Ga2CS (space group R3m), +2% uniaxial strain along [0001]; MACE-MPA-0 (machine-learned potential); strain energy per atom 2.405 meV atom⁻¹; σ_uniaxial (tensile > 0) 2.324 GPa
monoclinic lanthanum yttrium oxide (La4Y2O9) (space group C2/m, No. 12), -2.25% biaxial strain in the (001) plane; PET-OMat-S (machine-learned potential); strain energy per atom 11.87 meV atom⁻¹; mean in-plane stress (negative in compression) -5.571 GPa
orthorhombic intermetallic Ti3Mo3Al4 (space group Amm2, No. 38), +1.12% shear strain between [001] and [100]; MACE-MPA-0 (machine-learned potential); strain energy per atom 0.572 meV atom⁻¹; tangential stress 1.030 GPa
tetragonal AsGa3P2 (space group P-4m2, No. 115), +2.25% uniaxial strain along [100]; PET-OMAD-S (machine-learned potential); strain energy per atom 3.602 meV atom⁻¹; σ_uniaxial (tensile > 0) 2.408 GPa
rhombohedral Ba2ClP (space group R-3m, No. 166), +3% uniaxial strain along [1-100]; DFT-PBE; strain energy per atom 4.641 meV atom⁻¹; σ_uniaxial (tensile > 0) 1.353 GPa
CoNi2Si6 (space group Immm), +3% biaxial strain in the (001) plane, other dimensions held; GFN1-xTB (tight binding); strain energy per atom 18.76 meV atom⁻¹; mean in-plane stress (negative in compression) 6.077 GPa
NaCd (space group Pmmn), +1.2% uniaxial strain along [100]; MACE-MPA-0 (machine-learned potential) (remark: doubtful: it relaxed to a cell whose proportions differ from the given one's by over 8%); strain energy per atom 0.047 meV atom⁻¹; σ_uniaxial (tensile > 0) 0.048 GPa
orthorhombic GeO6Si2 (space group C222, No. 21), -2.25% uniaxial strain along [001]; PBE+D3(BJ); strain energy per atom 1.516 meV atom⁻¹; σ_uniaxial (tensile > 0) -1.420 GPa
rhombohedral C4Si (space group R3m, No. 160), +1% biaxial strain in the (0001) plane; GFN1-xTB (tight binding); strain energy per atom 3.399 meV atom⁻¹; mean in-plane stress (negative in compression) 7.025 GPa
SbBN2 (space group R3m), -2.4% biaxial strain in the (0001) plane; DFT-PBEsol (remark: doubtful); strain energy per atom 20.97 meV atom⁻¹
L11 CuNi, -1.2% biaxial strain in the (0001) plane; MACE-MPA-0 (machine-learned potential); strain energy per atom 3.941 meV atom⁻¹; mean in-plane stress (negative in compression) -4.783 GPa
rhombohedral vanadium aluminum oxide (VAlO3) (space group R32, No. 155), +3% uniaxial strain along [11-20]; MACE-MPA-0 (machine-learned potential); strain energy per atom 5.878 meV atom⁻¹; σ_uniaxial (tensile > 0) 6.556 GPa
monoclinic intermetallic Cs3Bi2 (space group C2/c, No. 15), -1% uniaxial strain along [100]; MACE-MPA-0 (machine-learned potential); strain energy per atom 0.226 meV atom⁻¹; σ_uniaxial (tensile > 0) -0.135 GPa
HfSeTe, 2D form, +1% biaxial strain in its plane; DFT-r2SCAN; strain energy per atom 1.558 meV atom⁻¹; average in-plane stress (tensile positive) 0.765 N/m
monoclinic ordered Sn0.25Si0.75O2 (space group P2/m, No. 10), +1.8% shear strain between [010] and [100]; CHGNet 0.3.0 (machine-learned potential); strain energy per atom 1.204 meV atom⁻¹; tangential stress 2.410 GPa
RuIr (space group P-6m2), -2% biaxial strain in the (0001) plane; PET-OMat-S (machine-learned potential); strain energy per atom 22.99 meV atom⁻¹; mean in-plane stress (negative in compression) -13.79 GPa
KIn2CP (space group P4mm), -1.5% biaxial strain in the (110) plane; MACE-MPA-0 (machine-learned potential); strain energy per atom 2.172 meV atom⁻¹; mean in-plane stress (negative in compression) -0.819 GPa
cubic ordered PbTe0.25Se0.75 (space group Pm-3m, No. 221), -3.6% uniaxial strain along [111], other dimensions held; DFT-PBEsol (remark: doubtful); strain energy per atom 8.767 meV atom⁻¹
rhombohedral ordered AlP0.5As0.5 (space group R3m, No. 160), +2.4% biaxial strain in the (0001) plane; GFN1-xTB (tight binding); strain energy per atom 10.54 meV atom⁻¹; mean in-plane stress (negative in compression) 3.141 GPa
orthorhombic niobium phosphide (Nb2P5) (space group Pnma, No. 62), +1% biaxial strain in the (001) plane; SevenNet-0 (machine-learned potential); strain energy per atom 1.912 meV atom⁻¹; mean in-plane stress (negative in compression) 1.883 GPa
tetragonal CaF2Na2O (space group P4/mmm, No. 123), +0.5% uniaxial strain along [001]; PET-MAD-S 1.6+D3(BJ) (machine-learned potential); strain energy per atom 0.203 meV atom⁻¹; σ_uniaxial (tensile > 0) 0.813 GPa
MgSiO3 (space group R3c), -0.8% uniaxial strain along [1-100]; MACE-MPA-0 (machine-learned potential); strain energy per atom 0.644 meV atom⁻¹; σ_uniaxial (tensile > 0) -3.014 GPa
wurtzite CdSe (space group P63mc), -0.5% uniaxial strain along [0001]; DFT-PBE; strain energy per atom 0.169 meV atom⁻¹; σ_uniaxial (tensile > 0) -0.273 GPa
SiO2 (space group Cc), -3.6% uniaxial strain along [010]; BKS (force field) (remark: doubtful: it relaxed to a cell whose proportions differ from the given one's by over 8%); strain energy per atom 3.502 meV atom⁻¹; σ_uniaxial (tensile > 0) -2.060 GPa